Relaxed structures from a DFT study of Hf on Zn's site near the interface of amorphous HfO2 on amorphous InGaZn4O7

They can include metastable forms and reference structures, such as a clean host or a free molecule. Learned potentials proposed many of the starting structures, and made any amorphous part.

A periodic cell (Ga22Hf81In22O314Zn87, charge +2), relaxed in HSE06:
526
Lattice="11 11 0 -11 11 0 0 0 26.5684" pbc="T T T"
O 4.406 8.622 0.046
O -6.623 8.602 0.106
O -0.077 18.126 0.533
O 2.957 6.501 0.611
O -0.063 7.138 0.579
O 2.924 17.473 0.62
In 1.53 2.544 0.822
In 1.496 13.525 0.841
O -4.253 8.976 0.929
O 6.781 8.989 0.877
O -1.302 9.515 0.905
O -1.276 20.518 0.874
Zn 0.147 10.807 1.048
Zn 0.177 21.813 1.034
Zn -3.675 7.113 1.136
Zn -3.669 18.122 1.093
O -4.848 5.553 1.322
Zn 2.872 8.405 1.346
O -4.837 16.564 1.299
Zn -8.156 8.383 1.412
O 1.868 9.992 1.442
Zn -5.117 12.809 1.441
Zn 5.895 12.808 1.428
O 1.276 15.482 1.45
O 1.36 4.5 1.457
O -9.153 9.973 1.535
In 7.992 10.529 1.543
O -5.84 10.988 1.536
O 5.166 10.993 1.467
In -3.039 10.519 1.583
Zn 4.403 6.022 1.929
O -0.099 1.62 1.985
O -0.13 12.601 2
Zn 4.397 17.033 1.953
Zn 3.33 11.085 2.134
Zn -0.833 7.94 2.219
Zn -7.689 11.072 2.181
O 7.839 12.457 2.232
Zn -0.837 18.938 2.18
O -3.195 12.445 2.291
Zn -5.477 9.157 2.531
Zn 5.559 9.215 2.465
O -8.356 12.892 2.459
O 2.634 12.883 2.463
O 5.416 14.221 2.625
O -5.616 14.271 2.578
Ga -1.677 2.375 2.726
O -2.094 4.136 2.67
Zn -4.076 4.372 2.7
Ga -1.7 13.368 2.75
O -2.109 15.128 2.679
Zn -4.085 15.391 2.694
O -2.573 7.24 2.803
O -6.792 7.817 2.846
O 4.27 7.852 2.78
O -2.579 18.245 2.771
Zn 1.489 5.189 3.224
Zn 1.464 16.172 3.202
O 3.467 5.486 3.627
O -3.945 9.949 3.579
O 7.063 9.983 3.565
O 3.445 16.428 3.602
Zn 0.994 1.854 3.709
O 0.117 6.491 3.684
Zn 0.983 12.859 3.705
In -7.26 14.241 3.741
In 3.742 14.215 3.749
O 0.106 17.507 3.653
O -0.712 9.152 3.943
O -0.757 20.169 3.929
O -7.016 10.568 4.02
O 4.002 10.571 3.976
In -1.947 5.688 4.134
In -1.959 16.704 4.12
O 1.741 3.545 4.432
Zn -2.786 8.649 4.431
Zn 8.192 8.649 4.393
Zn -5.22 11.235 4.381
O 1.729 14.535 4.429
O -1.039 1.879 4.47
Ga 3.735 7.168 4.475
Zn 5.784 11.203 4.453
O -1.037 12.875 4.481
O -3.895 4.856 4.623
O 2.222 8.336 4.592
O -3.914 15.887 4.616
Ga 3.618 18.066 4.565
O 2.176 19.342 4.598
Zn -0.856 10.939 4.705
Zn 10.119 10.944 4.723
Ga 0.435 7.925 4.801
Ga 0.387 18.947 4.776
O -5.982 13.086 5.027
Ga 2.747 10.043 5.145
O -9.724 11.306 5.092
O 1.291 11.316 5.076
O 5.008 13.074 5.072
Ga -8.272 10.023 5.177
Zn -4.636 14.377 5.492
Zn 6.364 14.36 5.51
O -2.729 7.172 5.69
O -5.952 7.398 5.66
O 5.062 7.43 5.697
O -2.725 18.192 5.667
Zn 1.025 4.635 5.948
O -0.972 4.93 5.878
Zn 1.034 15.677 5.913
O -0.964 15.953 5.853
Zn -4.484 6.153 6.037
Zn -1.443 3.027 6.093
O -2.095 10.445 6.106
Zn -1.439 14.054 6.08
Zn -4.48 17.154 6.077
O 8.917 10.456 6.155
O 2.368 17.058 6.297
O -4.996 10.843 6.358
O 6.024 10.851 6.439
O 2.26 6.011 6.476
O 0.057 7.919 6.586
Ga 1.198 12.347 6.636
O 0.068 18.918 6.578
Ga 1.189 1.312 6.668
Zn -5.637 8.979 6.735
O -3.23 13.418 6.731
O 3.332 9.593 6.846
Zn -6.328 12.303 6.756
Zn 4.675 12.298 6.806
O 7.77 13.411 6.779
O 0.439 2.943 6.937
Zn 5.308 8.976 6.882
O -7.7 9.483 6.882
Ga -3.337 11.508 6.935
O 0.444 13.972 6.919
O -5.619 15.532 6.896
O 5.416 15.561 6.913
Ga 7.692 11.505 7.006
In -1.515 6.528 7.332
Zn -0.839 9.554 7.321
In -1.544 17.554 7.326
O -8.138 12.097 7.408
O 2.849 12.19 7.424
Zn -0.831 20.544 7.37
Zn 3.711 5.258 7.487
Zn 3.728 16.292 7.482
Zn 1.97 18.614 7.557
O 0.168 0.226 7.747
Zn 1.898 7.495 7.717
O 0.204 11.223 7.717
O -3.359 16.526 7.998
O -3.265 5.461 8.063
O -4.632 8.293 8.325
Ga 2.658 10.451 8.419
In -4.381 14.644 8.416
In 6.626 14.65 8.438
O 6.283 8.339 8.485
Ga -8.33 10.414 8.473
O -5.731 13.019 8.475
O 5.25 13.063 8.535
Zn 0.665 3.876 8.728
O -1.61 8.39 8.736
O -3.354 11.224 8.732
Zn 0.671 14.887 8.704
O -0.288 16.573 8.72
O -0.201 5.638 8.775
O 7.704 11.244 8.831
O 3.517 17.871 8.849
O -1.628 19.379 8.759
O 2.644 4.061 8.88
O 1.521 9.029 8.875
O 2.634 15.141 8.918
O 1.494 20.024 8.868
O 3.537 6.864 8.999
Zn -7.657 13.277 9.204
Zn 3.33 13.342 9.209
Zn -6.332 8.32 9.414
Ga 0.256 11.911 9.435
Ga 0.277 0.878 9.47
O 4.226 10.345 9.479
In -4.201 6.438 9.61
O -6.769 10.207 9.578
Zn -5.247 11.55 9.632
Zn 5.779 11.522 9.567
In -4.28 17.45 9.612
Zn 4.562 8.409 9.748
O -0.253 2.561 9.817
In -3.309 9.337 9.784
O -8.918 11.716 9.847
O 2.053 11.747 9.838
O -0.254 13.588 9.809
In 7.683 9.309 9.876
O -5.577 15.814 10.051
O 5.388 15.903 10.062
In -0.112 8.975 10.221
O -0.983 10.926 10.321
In -0.073 19.894 10.269
In 3.369 5.345 10.43
O 10.166 10.839 10.441
Zn -2.681 12.277 10.434
O -3.557 14.043 10.382
O 7.366 14.098 10.45
In 3.336 16.511 10.441
Ga -0.64 5.943 10.51
Ga -0.695 16.877 10.459
Zn 8.193 12.305 10.551
O -4.899 7.97 10.831
O -2.495 6.125 10.888
O -2.544 17.061 10.857
O 6.149 7.914 10.987
O -6.834 12.97 11.01
O 0.612 7.193 11.125
O -4.074 10.956 11.112
O 4.021 13.11 11.116
O 0.52 18.103 11.092
O 6.782 10.937 11.176
Zn -5.341 14.225 11.338
Zn 5.568 14.358 11.382
O -2.031 8.854 11.461
In -7.591 10.887 11.513
In 3.341 11.005 11.456
O -2.034 19.838 11.505
Zn -2.529 4.257 11.605
Zn -2.54 15.21 11.615
O -0.529 4.521 11.688
O -0.542 15.509 11.704
Zn -0.19 2.56 11.76
O 3.897 8.994 11.76
O 1.305 9.857 11.769
Zn -0.244 13.577 11.769
O 2.311 4.37 11.988
O -9.325 9.775 11.963
O 2.299 15.654 12.088
O 3.746 17.882 12.089
O 3.733 6.574 12.229
Zn 2.06 18.915 12.181
Hf 2.137 8.071 12.329
Zn -1.557 10.569 12.263
Zn 9.457 10.568 12.29
O 9.111 12.562 12.33
Zn 2.64 13.76 12.305
O -1.863 12.525 12.368
Zn -8.191 13.491 12.408
Zn -2.674 7.388 12.534
Ga -5.784 7.916 12.527
Zn -2.638 18.308 12.505
Ga 5.16 7.777 12.625
O -6.218 9.69 12.62
O 1.051 12.725 12.916
O 1.042 1.761 12.994
Zn -4.558 10.757 12.982
Zn 0.689 5.173 13.065
Zn 6.291 10.928 13.071
Zn 0.542 16.437 13.096
O -5.737 14.858 13.157
O 5.129 15.038 13.19
O 6.645 6.941 13.425
O -4.429 7.034 13.415
O 4.311 11.378 13.363
O -7.164 11.898 13.438
O -2.769 4.123 13.533
Zn 3.594 4.942 13.46
O -2.733 15.028 13.549
Zn 0.995 10.722 13.619
Zn 3.508 16.169 13.584
Zn -9.896 10.789 13.696
O 1.364 6.858 13.772
O 1.438 18.096 13.808
Zn -4.476 5.09 13.94
O -1.493 6.66 13.9
O -0.814 9.88 13.938
O -4.332 12.545 13.899
O 6.635 12.745 13.87
Ga 8.373 13.306 13.912
O -1.356 17.574 13.852
O -0.738 20.936 13.924
Ga -2.607 13.216 13.959
Zn -4.43 16.003 13.953
O 2.272 9.145 14.1
O 7.239 9.66 14.236
O 2.967 13.862 14.29
O 2.994 3.103 14.424
Zn -0.256 8.018 14.395
O -3.775 9.566 14.352
Zn -0.232 19.072 14.377
O 4.679 8.212 14.525
O -0.065 4.18 14.632
Zn -6.903 10.213 14.61
O 0.009 15.133 14.605
Hf -6.117 13.196 14.676
Hf 4.868 13.263 14.704
O -6.452 8.173 14.797
O -8.778 9.674 14.92
Zn 4.022 10.127 14.899
Hf 1.16 2.609 14.995
Hf 1.121 13.477 14.966
O 3.26 5.656 15.198
O 9.42 12.549 15.222
Hf -1.72 5.221 15.297
O -1.453 12.538 15.275
Hf -1.655 16.154 15.3
Hf 6.656 7.836 15.446
Hf 8.822 10.322 15.411
O 1.306 11.517 15.423
O 3.083 16.668 15.421
Hf 2.598 7.53 15.486
Hf -4.458 7.847 15.54
Hf -2.191 10.254 15.479
Hf 2.614 18.672 15.458
O -3.74 5.888 15.601
O -9.958 11.795 15.628
O -3.638 16.842 15.564
O -6.215 11.67 16.032
O -5.867 14.771 16.045
O 5.076 14.759 16.039
O -2.437 19.335 16.05
O 0.725 7.963 16.133
O 4.746 11.777 16.065
O -2.832 3.745 16.197
O -2.474 8.332 16.192
O -2.81 14.687 16.188
O 0.685 18.915 16.19
O -3.416 11.49 16.533
O 7.579 11.494 16.527
O 3.121 9.195 16.691
O 1.824 14.187 16.738
O -0.711 20.974 16.728
O 1.842 3.328 16.807
O -0.691 9.961 16.787
Hf 3.396 4.67 16.947
O 5.632 6.701 16.945
O 5.926 9.207 16.881
Hf -9.65 10.245 16.92
O -1.174 6.011 17.044
O -5.601 6.592 17.027
Hf 1.357 10.267 17.027
O -5.061 9.116 17.06
Hf 3.335 15.597 17.139
O -1.214 16.978 17.063
O -8.051 8.783 17.207
Hf 8.746 13.093 17.233
Hf -2.278 13.074 17.29
Hf -4.365 15.774 17.329
Hf -4.409 4.738 17.352
O 3.042 6.672 17.487
Hf -0.807 7.943 17.541
Hf -0.825 18.956 17.521
Hf 5.877 11.148 17.64
Hf -5.145 11.095 17.656
Hf 4.588 8.052 17.99
O -0.774 3.529 18.069
O -9.087 11.715 18.133
O -0.768 14.506 18.071
Hf -6.483 7.967 18.188
O 1.903 11.733 18.154
O -0.844 1.052 18.323
O -0.832 12.024 18.343
O 7.231 13.882 18.311
O 2.948 17.239 18.283
O -3.747 13.979 18.358
O -6.194 15.495 18.437
Hf 0.885 2.337 18.527
O 4.866 15.289 18.48
O 0.68 9.109 18.648
Hf 0.874 13.357 18.557
O -3.306 5.838 18.699
O -3.311 16.886 18.748
O 0.458 20.265 18.714
O 4.695 9.954 18.885
O -2.236 19.675 18.89
O -2.105 8.666 18.995
O -6.271 9.957 18.977
O 7.486 11.317 19
O -3.509 11.402 18.989
O 2.296 14.846 19.134
O 2.241 3.995 19.196
Hf -1.478 5.105 19.185
O 0.158 6.58 19.22
O 5.109 12.534 19.213
O -5.904 12.592 19.18
Hf -1.432 16.13 19.176
O 0.158 17.651 19.154
Hf 9.326 10.62 19.579
Hf -1.723 10.663 19.627
O 5.545 7.473 19.73
O -5.363 7.466 19.852
Hf -6.83 14.368 20.027
Hf 1.798 16.718 20.036
Hf 4.176 14.275 20.085
Hf 7.631 7.649 20.199
Hf 1.588 5.577 20.346
Hf -3.339 7.734 20.323
Hf 7.175 13.018 20.298
Hf -3.823 13.087 20.345
O -2.405 3.639 20.381
O -2.364 14.674 20.423
O 0.553 2.113 20.525
Hf 1.148 8.858 20.519
Hf 4.376 11.016 20.532
Hf -6.64 11.101 20.542
O 0.611 13.034 20.538
Hf 1.156 19.957 20.519
O 2.637 7.439 20.622
O 2.421 10.367 20.648
O 2.719 18.59 20.618
O -8.589 10.48 20.655
O -0.072 15.669 20.748
O -0.2 4.682 20.883
O 8.933 12.142 20.856
O -2.059 12.174 20.882
O -2.032 17.421 20.912
O -2.11 6.407 20.995
O -0.171 10.361 21.032
O 3.333 12.709 21.15
O -7.69 12.829 21.088
O 5.867 14.441 21.116
O -5.141 14.521 21.077
O -0.158 21.439 21.053
O 3.476 15.947 21.192
O 3.447 4.929 21.288
O 8.33 9.523 21.255
O -2.713 9.57 21.285
O 6.149 11.537 21.43
O -4.864 11.6 21.436
Hf -1.102 2.768 21.635
Hf 4.655 7.37 21.626
Hf -1.002 13.776 21.59
Hf -6.323 7.449 21.687
O 4.741 9.43 21.798
O -6.292 9.509 21.854
Hf 1.585 11.812 21.881
Hf -9.428 11.931 21.865
O -0.059 18.983 22.026
O -0.044 7.92 22.055
O 6.702 7.939 22.07
O -4.311 8.029 22.185
O 1.362 16.932 22.305
O 1.323 5.837 22.436
Hf -0.828 16.917 22.45
O -5.282 5.92 22.62
Hf -0.928 5.938 22.595
O 5.673 5.903 22.619
Hf 6.649 9.984 22.612
Hf -4.439 10.087 22.711
O -3.232 13.555 22.671
O 7.831 13.585 22.678
O 1.619 3.088 22.901
Hf -1.104 9.871 22.88
O 1.643 14.151 22.908
Hf -1.089 20.893 22.857
O -0.184 1.154 23.01
O -9.482 9.687 22.957
O 1.508 9.689 22.987
O -0.18 12.145 22.972
Hf -4.507 15.104 22.984
Hf 6.471 15.1 22.988
Hf 2.835 15.615 23.118
Hf 2.85 4.518 23.21
O -0.753 14.968 23.219
O -0.777 3.958 23.293
O 3.543 7.387 23.336
O -2.78 16.506 23.406
O 3.546 18.346 23.357
O -2.799 5.493 23.501
Hf 1.511 7.66 23.499
O 8.268 10.905 23.516
Hf 1.499 18.679 23.467
O -2.723 10.882 23.571
O -6.414 14.462 23.632
O 4.549 14.511 23.625
O -8.462 11.89 23.699
O -2.125 8.217 23.754
O 2.42 11.939 23.764
O -2.182 19.3 23.762
Hf -3.933 7.122 24.114
Hf 7.096 7.107 24.071
O -5.287 11.61 24.234
O 5.694 11.677 24.264
O 6.074 8.935 24.42
O -0.074 6.722 24.54
O -4.937 8.936 24.501
Hf 0.456 13.481 24.527
O -0.091 17.743 24.464
Hf 0.405 2.5 24.556
Hf 7.7 12.497 24.624
Hf -3.279 12.512 24.654
O 2.425 5.709 24.825
O -0.265 9.701 24.78
O 2.388 16.711 24.802
O -0.242 20.707 24.756
Hf -9.164 10.44 24.934
Hf -6.925 12.846 24.864
Hf 4.047 12.894 24.869
Zn -1.916 15.178 24.906
Zn -1.949 4.139 24.985
Hf 1.823 10.435 24.999
O -3.847 14.591 24.973
O 7.107 14.565 24.975
O -1.503 13.111 25.126
O -1.53 2.114 25.182
O -5.43 6.132 25.24
O 5.591 6.122 25.216
O 2.105 8.416 25.29
O 2.127 19.442 25.264
Hf 3.909 7.165 25.416
O 2.356 2.952 25.477
Hf -7.131 7.159 25.451
O 2.33 13.947 25.54
Hf -1.177 19.126 25.642
Hf -1.172 8.122 25.687
O -0.078 15.137 25.735
O -0.063 4.137 25.801
O -7.36 11.029 25.801
O 3.639 11.038 25.77
O -2.847 7.056 25.922
O -2.833 18.018 25.881
O 0.841 0.911 26.008
Hf 5.556 10.205 26.021
O 0.808 11.901 26.031
Hf -5.461 10.179 26.096
O -3.736 11.389 26.311
O 7.284 11.374 26.277
Zn -5.105 15.41 26.272
Zn 5.86 15.416 26.277
Hf 1.078 5.677 26.414
O -5.922 13.616 26.392
O 5.024 13.643 26.419
Hf 1.054 16.65 26.394
